DFT results

Crystal  Symmetry  Case  Method  non-dissociative H2O adsorption energy for structures optimised and evaluated with a machine-learning interatomic potential [eV]
YInO3  P63cm  (11-20) surface  PET-MAD  -1.10
Hf2SnC MAX phase  P63/mmc  (0001) surface  PET-MAD  -0.96